DFT results

A C atom (in a molecule with no bond to the surface; bonded to 3 H and C; one of 6 alike) of intact adsorbed SiH2(NHtBu)2 on hydroxylated α-cristobalite SiO$_2$(101) (single silanols, 4.9 OH/nm²) (adsorbate coverage of 0.61 per nm²) was studied in HSE06 ΔSCF on r2SCAN+rVV10 geometries (remark: not checked against measurements), where its core-level C 1s binding-energy shift (relative to C bonded to 3 H and C in gaseous SiH2(NHtBu)2) equals 0.24 eV.